DFT results

formula & theory & remark & theoretical Tauc band gap [eV] & refractive index n at λ = 633 nm \\
\hline
glassy Bi0.63Te0.37O1.685 & r2SCAN with HSE06's shift & a learned potential made the glass & 3.381 & 2.267 \\